Simulation summary

Crystal; Case; Functional; Remark; Result
hydroxylated (101) surface of α-cristobalite SiO2, 4.9 OH nm⁻², all single silanols; "reaction O-SiMe3* + SiCl4 → O-SiCl3* + SiMe3Cl (inhibitor's displacement; following O-H* + SiMe3(NMe2) → O-SiMe3* + HNMe2; the grafted Si is bonded to one O of the surface), 1.63 nm² cell"; rev-vdW-DF2//r2SCAN+rVV10; not checked against measurements; "adsorption energy before reaction (negative if bound) -0.38 eV; reaction energy (from the separated reactants to the separated products) -0.13 eV; reaction energy (from the separated reactants to the adsorbed products, before desorption) -0.52 eV; desorption energy of the gaseous product 0.39 eV"
Si(111) terminated with one H per outermost Si atom; etch step (*Si)3SiCl + HCl(g) → (*Si)2SiCl2 + *SiH (HCl breaking the Si-Si back bond), 1.15 nm² cell; RPBE//r2SCAN+rVV10; not checked against measurements; adsorption energy before reaction (negative if bound) 0.01 eV